Computed values

Crystal & System & Method & Remark & Intensity-weighted mean harmonic frequency [cm-1] & Harmonic frequency with H replaced by D [cm-1] \\
\hline
hydroxylated α-cristobalite SiO$_{2}$(101) (single silanols, 4.9 OH/nm²) & band of the umbrella of CH3 bonded to Si (3 modes per cell) at the reacting site before the step O-SiMe3* + AlCl3 → O-AlCl2* + SiMe3Cl (earlier: SiMe3(NMe2) binds at O-H and loses NMe2 as HNMe2), 1.6 nm² cell & r²SCAN+rVV10 & such values missed their lab check in r2SCAN+rVV10 & 1272 & 1013 \\